amorphous As₀.₄₃Te₀.₃₂Se₀.₂₅ by r2SCAN+rVV10 (remark: a learned potential made the glass) => density (d) 4.995 g/cm³, elastic modulus (E) 17.532 GPa, ⟨CN⟩ 2.466, mean bond length ⟨d⟩ 2.557 Å, energy of formation ΔEf 0.060 eV/atom
amorphous Ta56Zr44 oxide by r2SCAN+rVV10 (remark: a learned potential made the glass) => density (d) 7.058 g/cm³, elastic modulus (E) 113.330 GPa, average cation CN 6.169, mean bond length ⟨d⟩ 2.052 Å, energy of formation ΔEf -3.290 eV/atom
amorphous Nb₀.₆₉Ta₀.₁₈Ti₀.₁₃O₂.₄₃₅ by r2SCAN+rVV10 (remark: a learned potential made the glass) => density (d) 4.783 g/cm³, elastic modulus (E) 72.475 GPa, average cation CN 5.559, mean bond length ⟨d⟩ 1.948 Å, energy of formation ΔEf -2.919 eV/atom
amorphous In₀.₅₄Ga₀.₁₉Al₀.₁₄Sn₀.₁₃O₁.₅₆₅ by r2SCAN+rVV10 (remark: a learned potential made the glass) => density (d) 6.142 g/cm³, elastic modulus (E) 118.463 GPa, average cation CN 5.333, mean bond length ⟨d⟩ 2.060 Å, energy of formation ΔEf -2.014 eV/atom